Calculated properties

crystal, symmetry, method, magnetic anisotropy constant [MJ/m³], magnetic anisotropy energy [meV per magnetic atom]
Co₅HfY₄, "P4/mmm, No. 123", r2SCAN + SOC, -0.31, -0.071